DFT results

According to evGW@r2SCAN, Ba3SrTaNbO9 [P3m1] has a calculated smallest direct gap of 5.615 eV.
At the GGA-PBEsol level, SrPd<sub>5</sub>Ge<sub>2</sub> [Immm, no. 71] (pressurized to 3 GPa) shows a density of states within about 0.2 eV of the Fermi level of 0.397 states/eV per atom.
At the GGA-PBEsol level, Cr<sub>3</sub>Pd [Pm-3n, no. 223] (at the lattice parameters of V<sub>3</sub>Pd) shows a largest spin moment on one atom of 0.000 μB.
At the revPBE0 level, ScSb<sub>3</sub>Se<sub>4</sub>Te<sub>2</sub> [Cm, no. 8] ([010] axis strained by -3%, remaining dimensions unchanged) shows a calculated smallest direct gap of 1.811 eV.
At the HSE06+D3(BJ) level, C<sub>16</sub>H<sub>10</sub>ZnN<sub>4</sub>S<sub>4</sub> [C2, no. 5] (biaxial ε<sub>∥</sub> = -1%, (010) plane) shows a calculated smallest direct gap of 3.684 eV and a hole mass (harmonic mean over directions) of 3.618 m_e.
According to LDA, NpSi<sub>2</sub> [C2/c, no. 15] has a density of states within about 0.4 eV of the Fermi level of 1.925 states/eV per atom.
At the HSE level, Mn<sub>2</sub>AlB<sub>2</sub> MAB phase (+2.4% biaxial strain in (100), no Poisson relaxation) (remark: doubtful: the cells may be in different spin or electronic states, so their differences needn't come from the stated change) shows a net magnetic moment of 1.08 μB/atom.
According to PBEsol+SOC, Sr<sub>2</sub>FeWO<sub>6</sub> [Fm-3m, no. 225] (ferromagnetic order) has a net magnetic moment of 0.15 μB/atom.
At the PET-OMAD-S (machine-learned potential) level, In<sub>3</sub>Ga<sub>2</sub>SbAs<sub>4</sub> [Cm, no. 8] shows a lowest optical phonon at the zone centre (negative if imaginary) of 39.05 cm⁻¹.
According to r2SCAN+SOC, NbO<sub>2</sub> [I4<sub>1</sub>/amd, no. 141] has a density of states within about 0.2 eV of the Fermi level of 0.240 states/eV per atom and an energy relative to the I41/a structure of 67.70 meV/atom.
At the TPSS level, Sr<sub>2</sub>Ti<sub>2</sub>Sb<sub>2</sub>OF<sub>2</sub> [I4/mmm, no. 139] (biaxial ε<sub>∥</sub> = -1%, (001) plane) shows a density of states within about 0.2 eV of the Fermi level of 0.405 states/eV per atom.
At the rev-vdW-DF2 level, WMo3Se3Te5 [P3m1] (-1.5% biaxial strain in the (0001) plane) shows an energy relative to the unstrained cell of 6.140 meV/atom and a mean in-plane stress, positive in tension of -2.757 GPa.